{"formula": "rhombohedral Au3PS3", "sg": "R3c", "xc": "GGA-PBEsol", "ε(0)": 11.1}